Simulation summary

With GW (G₀W₀@PBE), we obtain for rock-salt RbCl (space group Fm-3m) (+3% biaxial strain in the (001) plane) a theoretical smallest direct gap of 7.593 eV. When unstrained RbCl (Fm-3m) is measured, the band gap is 8.3 eV.